{"compound": "ordered Ga0.5Al0.5N", "space_group": "R-3m", "system": "under uniaxial strain of +2.25% in the [0001] direction", "method": "SCAN+rVV10", "calculated smallest direct gap [eV]": 2.913}
{"compound": "barium magnesium zinc oxide Ba6MgZnO8", "space_group": "R32", "method": "PBEsol", "calculated smallest direct gap [eV]": 2.046}
{"compound": "germanium monohydride", "space_group": "R-3m", "system": "same cell size and shape as SiH", "method": "CAM-B3LYP", "calculated smallest direct gap [eV]": 5.103}
{"compound": "ZrOHI", "space_group": "R-3m", "system": "at 8 gigapascals", "method": "HSE06+D3(BJ)", "calculated smallest direct gap [eV]": 3.232}
{"compound": "indium gallium telluride InGaTe3", "space_group": "Cmc2_1", "method": "DD-r2SCANH", "calculated smallest direct gap [eV]": 1.342}
{"compound": "ordered K0.2Na0.8F", "space_group": "R-3m", "method": "PBEsol", "calculated smallest direct gap [eV]": 6.098}
{"compound": "mercury lead chloride HgPbCl6", "space_group": "R-3", "system": "same cell size and shape as HgSnCl6", "method": "r2SCAN+D3(BJ)", "calculated smallest direct gap [eV]": 1.012}
{"compound": "Sn2Rb2PSb", "space_group": "P3m1", "method": "MS2", "calculated smallest direct gap [eV]": 0.289}